[PBEsol] Ti3Co3Ge2Si (space group P3), neutral Si-on-Ge antisite (next to 6 Co and 3 Ti), 27-atom cell: density of states within about 0.4 eV of the Fermi level = 0.742 states/eV per atom
[r2SCAN+rVV10] In2GaAl3As6 (space group C2/m): density of states within about 0.4 eV of the Fermi level = 0.319 states/eV per atom
[r²SCAN] GeC (space group Imm2, No. 44), V(C)^{0} (site 1 of 3), simulation box of 30 atoms: density of states within about 0.4 eV of the Fermi level = 0.234 states/eV per atom
[PBE] MnP-type IrSi, Al(Si), site fraction 1/16: density of states within about 0.4 eV of the Fermi level = 0.373 states/eV per atom
[rev-vdW-DF2] NbSbI (space group P-6m2, No. 187), Te(I), 25% Te substitution: density of states within about 0.4 eV of the Fermi level = 0.662 states/eV per atom
[PW91] ordered TiGe0.5Si1.5 (space group C2, No. 5), As(Si) (next to 5 Si and 5 Ti), 8.33% As substitution: density of states within about 0.4 eV of the Fermi level = 0.343 states/eV per atom
[vdW-DF-cx] WTaSe3Te (space group P3m1, No. 156), Te(i)^{0}, simulation box of 24 atoms: density of states within about 0.4 eV of the Fermi level = 0.288 states/eV per atom
[PBE] Hf2CH (space group R-3m, No. 166): density of states within about 0.4 eV of the Fermi level = 0.452 states/eV per atom
[LDA] ZrCo6Si6 (space group P6/mmm, No. 191) (remark: doubtful: the average over energy may be far from the value at the Fermi level itself, and can even change the other way): density of states within about 0.4 eV of the Fermi level = 0.598 states/eV per atom
[PBE] L12 Ag3Au (space group Pm-3m, No. 221): density of states within about 0.4 eV of the Fermi level = 0.275 states/eV per atom, shear modulus (Hill average) = 26.89 GPa, Young's modulus (Hill average) = 73.82 GPa, energy of mixing from Ag and Au in the Fm-3m structure = -43.68 meV/atom
[LDA] RuCuGa4 (space group Pmmm, No. 47), Mo(Ru), site fraction 1/4: density of states within about 0.4 eV of the Fermi level = 0.414 states/eV per atom
[r2SCAN+rVV10] In4P3As (space group R-3m), neutral O interstitial, 32-atom cell: density of states within about 0.4 eV of the Fermi level = 0.326 states/eV per atom